First-principles data

Calculations on K4Mn3FeTe8 (C2) with r2SCAN yield a net magnetic moment μ of 0.4 μB per atom. Calculations on RbSbAsF7 (No. 4) with r2SCAN+D3 yield a net magnetic moment μ of 0.0 μB per atom. Calculations on GdMg4Pt (No. 189) with r2SCAN yield a net magnetic moment μ of 1.3 μB per atom. With r2SCAN+U, we obtain for SrMnOF4 (No. 74) a net magnetic moment μ of 0.0 μB per atom. With r2SCAN, we obtain for SrHgCdF6 (P-6) a net magnetic moment μ of 0.0 μB per atom. With r2SCAN, we obtain for Y3FeO6 (No. 38) a net magnetic moment μ of 0.0 μB per atom. With r2SCAN, we obtain for HfFeRh2 (No. 225) (remark: the magnetic order is undecided) a net magnetic moment μ of 1.0 μB per atom. Calculations on SeAtI (No. 8) with r2SCAN+rVV10 yield a net magnetic moment μ of 0.0 μB per atom.